Task: estimate the MS-PBEl result for In6NSb2PAs2 [Cm, monoclinic] (remark: doubtful: it includes the strain energy of another functional's geometry).
Answer: ΔH_mix relative to In6NP3As2 (Cm) and In6NSb3As2 (Cm) 8.867 meV/atom